Crystal & Symmetry & Case & observed & Method & Remark & Bulk modulus [GPa] \\
\hline
HfTiCN & No. 123 & - & - & PET-OMAD-S (machine-learned potential) & - & 253 \\
cesium bromide & No. 221 & cell parameters taken from CsCl & unstrained CsBr (CsCl structure, Pm-3m): bulk modulus = 15.9 GPa (298 K, adiabatic) & GGA-PBE & - & 32 \\
nickel & No. 227 & - & Ni (fcc, Fm-3m): bulk modulus = 180 GPa & r²SCAN & doubtful & 188 \\
AuAg$_{2}$CuIn intermetallic & No. 160 & - & - & PET-MAD-S 1.6 (machine-learned potential) & - & 89 \\
Al$_{2}$Cu$_{2}$S$_{3}$Se & No. 5 & - & - & PET-OMAD-S+D3(BJ) (machine-learned potential) & - & 90 \\
Fe$_{2}$Co$_{3}$Ag$_{3}$ intermetallic & No. 99 & - & - & EAM (force field) & - & 138 \\
AgCoAl intermetallic & No. 160 & - & - & EAM (force field) & doubtful: it relaxed to a cell whose proportions differ from the given one's by over 8% & 126 \\
Pb6C5Ge & Cm & - & - & PET-OMat-S (machine-learned potential) & - & 69 \\
ordered GaTe$_{0.25}$Se$_{0.25}$S$_{0.5}$ & #160 & - & - & SevenNet-0+D3(BJ) (machine-learned potential) & - & 21 \\
Fe3Li & Pm-3m & - & - & DFT-LDA & - & 176 \\
RuCoAl$_{2}$ intermetallic & No. 123 & - & - & DFT-LDA & - & 215 \\
NbTi intermetallic & No. 221 & - & - & GGA-PBEsol & - & 146 \\
Ga4Al4NP7 & Cm & - & - & GFN1-xTB (tight binding) & - & 70 \\
cadmium oxide & No. 216 & - & CdO (Fm-3m): bulk modulus = 140 GPa & r²SCAN & - & 108 \\
Ge3Si3N8 & R-3m & - & - & PET-OMat-S+D3(BJ) (machine-learned potential) & - & 266 \\
PbGeSi & No. 156 & - & - & MACE-MPA-0 (machine-learned potential) & - & 49 \\